Computed values

optB88-vdW on rev-vdW-DF2 geometries gives an ordered monolayer of the phosphonic acid C12H24F3O3P (R-PO(OH)2 → RPO3H* + ½ H2, R = 12,12,12-trifluorododecyl) on W(110) (clean surface) (3.54 molecules per nm², 1 per cell) (remark: not checked against measurements) a reaction energy per molecule (from the uncoated surface and the gas, negative if favourable) of -4.13 eV.
optB88-vdW on rev-vdW-DF2 geometries gives an ordered monolayer of the thiol C10H5F17S (R-SH → RS* + H*, R = 1H,1H,2H,2H-perfluorodecyl, H* on a surface anion) on α-Al₂O₃ (surface orientation (0001), no adsorbates) (2.56 molecules per nm², 1 per cell) (remark: not checked against measurements) a reaction energy per molecule (from the uncoated surface and the gas, negative if favourable) of -2.98 eV.
optB88-vdW on rev-vdW-DF2 geometries predicts that an ordered monolayer of the thiol C8H18S (R-SH → RS* + H*, R = octyl, H* on a surface anion) on clean monoclinic HfO₂(-111) (2.29 molecules per nm², 1 per cell) (remark: not checked against measurements) has a reaction energy per molecule (from the uncoated surface and the gas, negative if favourable) of -2.45 eV.
r2SCAN+rVV10 on rev-vdW-DF2 geometries gives an ordered monolayer of the sulfonic acid C18H38O3S (R-SO3H → RSO3* + H*, R = octadecyl, H* on a surface anion) on bare anatase TiO₂(101) slab (2.58 molecules per nm², 1 per cell) (remark: not checked against measurements) a reaction energy per molecule (from the uncoated surface and the gas, negative if favourable) of -3.58 eV.
rev-vdW-DF2 gives an ordered monolayer of the alkyne C20H38 (R-C≡CH → RCC* + ½ H2, R = octadecyl) on Au(111) (clean surface) (5.49 molecules per nm², 2 per cell) (remark: not checked against measurements; without the herringbone reconstruction) a reaction energy per molecule (from the uncoated surface and the gas, negative if favourable) of -1.27 eV, a reaction energy per area (from the uncoated surface and the gas, negative if favourable) of -7.0 eV/nm² and a work function of the uncoated surface of 5.47 eV.
optB88-vdW on rev-vdW-DF2 geometries gives an ordered monolayer of the phosphonic acid C12H24F3O3P (R-PO(OH)2 → RPO3H* + ½ H2, R = 12,12,12-trifluorododecyl) on Cu(111) (clean surface) (4.55 molecules per nm², 1 per cell) (remark: not checked against measurements) a reaction energy per molecule (from the uncoated surface and the gas, negative if favourable) of -2.87 eV.
r2SCAN+rVV10 on rev-vdW-DF2 geometries predicts that an ordered monolayer of the alkyne C14H26 (R-C≡CH → RCC* + ½ H2, R = dodecyl) on clean TiN(100) (3.2 molecules per nm², 2 per cell) (remark: not checked against measurements) has a reaction energy per molecule (from the uncoated surface and the gas, negative if favourable) of -1.51 eV and a work function of the uncoated surface of 2.79 eV.
BEEF-vdW on rev-vdW-DF2 geometries gives an ordered monolayer of the thiol C11H24OS (R-SH → RS* + H*, R = 11-hydroxyundecyl, H* on a surface anion) on clean Cu₂O(111) (3.23 molecules per nm², 1 per cell) (remark: not checked against measurements; a non-stoichiometric surface may be more stable; includes a rearrangement of the surface) a reaction energy per molecule (from the uncoated surface and the gas, negative if favourable) of -2.30 eV.
BEEF-vdW on rev-vdW-DF2 geometries gives an ordered monolayer of the phosphonic acid C11H25O4P (R-PO(OH)2 → RPO3H* + H*, R = 11-hydroxyundecyl, H* on a surface anion) on bare monoclinic WO3(001) (1.84 molecules per nm², 1 per cell) (remark: not checked against measurements; protons moved, so the layer isn't quite the equation's product) a reaction energy per molecule (from the uncoated surface and the gas, negative if favourable) of -2.22 eV.
rev-vdW-DF2 predicts that an ordered monolayer of the thiol C12H26S (R-SH → RS* + ½ H2, R = dodecyl) on Mo(110) (clean surface) (3.58 molecules per nm², 1 per cell) (remark: not checked against measurements) has a reaction energy per molecule (from the uncoated surface and the gas, negative if favourable) of -3.47 eV, a reaction energy per area (from the uncoated surface and the gas, negative if favourable) of -12.4 eV/nm² and a work function of the uncoated surface of 4.82 eV.
rev-vdW-DF2 gives an ordered monolayer of the phosphonic acid C12H27O3P (R-PO(OH)2 → RPO3* + H2, R = dodecyl) on Co(0001) (clean surface) (3.17 molecules per nm², 1 per cell) (remark: not checked against measurements) a reaction energy per molecule (from the uncoated surface and the gas, negative if favourable) of -2.09 eV, a reaction energy per area (from the uncoated surface and the gas, negative if favourable) of -6.6 eV/nm² and a work function of the uncoated surface of 5.23 eV.
rev-vdW-DF2 gives an ordered monolayer of the thiol C10H5F17S (R-SH → RS* + ½ H2, R = 1H,1H,2H,2H-perfluorodecyl) on Ru(0001) (clean surface) (2.65 molecules per nm², 1 per cell) (remark: not checked against measurements) a reaction energy per molecule (from the uncoated surface and the gas, negative if favourable) of -2.87 eV, a reaction energy per area (from the uncoated surface and the gas, negative if favourable) of -7.6 eV/nm² and a work function of the uncoated surface of 5.35 eV.
r2SCAN+rVV10 on rev-vdW-DF2 geometries gives an ordered monolayer of the aminosilane C14H16F17NSi (O-H* + R-SiMe2(NMe2) → O-SiMe2R* + HNMe2, R = 1H,1H,2H,2H-perfluorodecyl) on α-quartz SiO₂(0001) slab with a geminal hydroxyl coverage of 9.7 OH/nm² (3.25 molecules per nm², 2 per cell) (remark: not checked against measurements) a reaction energy per molecule (from the uncoated surface and the gas, negative if favourable) of -0.52 eV.
optB88-vdW on rev-vdW-DF2 geometries predicts that an ordered monolayer of the alkyne C20H38 (Si-H* + R-C≡CH → Si-CH=CHR*, R = octadecyl) on hydrogen-terminated silicon (111) surface with a single hydrogen atom on every outermost silicon atom (5.21 molecules per nm², 2 per cell) (remark: not checked against measurements) has a reaction energy per molecule (from the uncoated surface and the gas, negative if favourable) of -3.37 eV.